DFT results

| compound | space group | system | method | result |
|---|---|---|---|---|
| Sr₃BPO₃ | P6₃/mmc | - | DD-r2SCANH | calculated smallest valence-to-conduction band gap at the same k-point 3.978 eV |
| MgZnTe₂ | I-42d | (110) in-plane biaxial strain of -1% | DFT (PBEsol) | calculated smallest valence-to-conduction band gap at the same k-point 1.781 eV |
| SnZn4Se5 | Imm2 | - | r2SCAN meta-GGA | calculated smallest valence-to-conduction band gap at the same k-point 1.375 eV |
| BaCaAs₂ | P-6m2 | [1-100] axis strained uniaxially by +2% | HSE06 hybrid DFT | calculated smallest valence-to-conduction band gap at the same k-point 1.128 eV; E_strained − E_unstrained 2.396 meV per atom; uniaxial tensile stress (negative in compression) 1.230 GPa |